First-principles data

Calculations on an ultrathin sheet of GeP (in-plane ε$_{xx}$ = ε$_{yy}$ = +2.25%) with PBEsol yield an ionization potential of 5.72 eV.